crystal, space group, system, functional, remark, result, observed
rhombohedral IGZO (InGaZnO₄), R3m, "Mn incorporated on the In sublattice (Mn_In), 1/7 substitution", r²SCAN+rVV10, -, calculated max. energy gap near E_F 1.096 eV; calculated HOMO-LUMO energy gap ΔE_HL 0.722 eV, undoped InGaZnO4 (R-3m): band gap = 3.5 eV (single crystal)
tetragonal AuTlS₂, P4/mbm, "Si incorporated on the Tl sublattice (Si_Tl), 1/8 substitution", PET-OMat-S (machine-learned potential), -, substitution energy E_sub 2.7 eV, -
tetragonal RhCu₄Al₅, P4/m, "(110)-oriented surface, thickness t = 4.6 Å", r2SCAN, -, average nearest-neighbour interatomic distance 2.467 Å; height difference between the highest and lowest nuclei in the film 3.432 Å; minimum interatomic distance 2.456 Å, -
tetragonal dicobalt boride (Co₂B), I4/mcm, "Ti incorporated on the Co sublattice (Ti_Co), 1/16 substitution", r2SCAN, -, N(E) within ~0.4 eV of E_F 0.673 states/eV per atom; spin polarization near the Fermi level -50.97 %; total spin magnetic moment of the cell 16.55 μ_B; largest atomic spin magnetic moment 1.549 μ_B, -
orthorhombic TiTaNbMo₆, Fmm2, "Hf incorporated on the Nb sublattice (Hf_Nb), 1/4 substitution", r2SCAN, -, substitution energy E_sub 0.5 eV, -
tetragonal V₃B₂, P4/mbm, "(101)-oriented surface, thickness t = 7.9 Å", PET-MAD-S 1.6 (machine-learned potential), -, E_surf 4.1 J/m2, -
monoclinic In₃BiSe, P2₁/m, "(010)-oriented surface, thickness t = 8.9 Å", LDA, -, electron affinity (EA) 4.3 eV, -
orthorhombic InAu₂Sb, Pmma, -, PBEsol, -, volume 22 Å3/atom, -
monoclinic Pd₃NiSiGe₃, Pm, -, r2SCAN, -, volume 15 Å3/atom, -
tetragonal Ir₂CuZn, P4mm, -, PBEsol, -, minimum optical phonon frequency ω_min at the Γ point (imaginary modes negative) 111.1 cm⁻¹, -
monoclinic Mg₂ZnHgSe₄, Cm, -, PBEsol+D3, -, volume 25 Å3/atom, -
monoclinic CsSnSb, C2/m, "neutral Sb monovacancy (V_Sb), supercell size: 36 atoms", PBEsol, -, N(E) within ~0.4 eV of E_F 0.226 states/eV per atom, -
monoclinic Ti₃C₂N, C2/m, "Zr incorporated on the Ti sublattice (Zr_Ti) (site 2 of 2), 1/15 substitution", r²SCAN+D3(BJ)-ATM+SOC, doubtful: it includes the strain energy of another functional's geometry, substitution energy E_sub 0.6 eV, -
rhombohedral Ge₂Te₃, R3̄m, "(112̄0)-oriented surface, thickness t = 8.1 Å", WC, -, N(E) within ~0.2 eV of E_F 0.301 states/eV per atom, -
trigonal FrLi₃S₂, P3̄m1, -, r2SCAN, -, median optical excitation energy 6.704 eV, -
Mn2FeRuNi2Ga2, P-4m2, -, PBEsol+DMFT, -, calculated E_gap 0.0 eV, -